Cs4AuIBrCl (P2/m) was studied in hybrid DFT (HSE06) (remark: doubtful: it includes the strain energy of another functional's geometry), where its Cs4AuBr2Cl–Cs4AuI2Cl mixing energy (P2/m endmembers as reference) equals -0.973 meV per atom.